Computed values

We ran DFT (r2SCAN) on the Er_Si defect in zinc-blende GeSi (chemically ordered cell, net defect charge +1, Er relaxes away from the substitutional site) (remark: rough, as its electronic state depends on the k-points; sensitive to a small gap between the defect's levels) and found that its Er–Ge stretching force constant for the nearest Ge among the neighbors of Er and of its initial site is 7.0 eV/Å², its Er–Ge stretching force constant for the 2nd nearest Ge atom among the neighbors of Er and of its initial site is 6.2 eV/Å² and its Er–Ge stretching force constant for the 3rd to 4th nearest Ge among the neighbors of Er and of its initial site is 5.2 eV/Å².